Formula & Space group & Case & Functional & Remark & Result \\
\hline
clean (10-10) surface of β-Si₃N₄ & - & surface Si atom (bonded to 3 N, and to Cl of the adsorbate; 0.3 Å above the adsorbate-free surface's top heavy atom; one of 2 alike) beside intact adsorbed BCl3, surface coverage 0.76 nm⁻² & r2SCAN on r2SCAN+rVV10 geometries & at best metastable, as a reacted form is lower; a bond of the surface opens & ground-state Bader charge of Si 3.02 e; Si Bader charge (core-hole state, incl. hole charge) 2.85 e \\
a single Pb adatom on bare NiSi(010), in the setting Pnma, whose b is the shortest axis & - & - & RPBE & the same calculation in r2SCAN+rVV10 missed its lab check on barriers; probably depends on the cell's size; the thin slab distorts; the surface is metastable, as it has a lower form & activation energy for surface diffusion by hopping, second-lowest-barrier direction 0.570 eV \\
cyclo[CH₂CH₂CH₂CHCH₂CH₂CHCH] on Al/Cu-terminated (001)-oriented η2-CuAl (axes chosen so that b < c < a) & - & - & r2SCAN+rVV10//rev-vdW-DF2 & the same calculation in rev-vdW-DF2 missed its lab check & formation energy ΔEf with respect to gaseous CH₄ and H₂ 7.12 eV \\
cubic zirconium(III) nitride (ZrN) & Fm-3m, cubic & copper on a zirconium site at a coherent twin boundary on (111) passing through the cation plane & r2SCAN & - & Bader charge of Cu at the site nearest the fault plane 0.54 e; dNN(Cu), site closest to fault plane 2.131 angstrom; copper Bader net charge away from the fault (bulk-like site) 0.62 e; shortest interatomic distance to Cu at a site far from the fault 2.104 angstrom; relaxation volume at a bulk-like site far from the fault plane -1.4 Å^3 \\